Simulation summary

SiO on Mo(110)
functional: rev-vdW-DF2
d_min(O–Mo), adsorbate O to surface Mo: 2.14 Å
d_min(Si–Mo), adsorbate Si to surface Mo: 2.48 Å
intramolecular O–Si bond length of the adsorbed species: 1.74 Å

clean beta-phase Mo2N(001) substrate after O2 adsorption, undissociated, 0.69 molecules/nm²
functional: RPBE
remark: the surface is metastable, as it has a lower form; at best metastable, as a reacted form is lower in r2SCAN+rVV10
d_min(O_ads-Mo_surf): 1.99 Å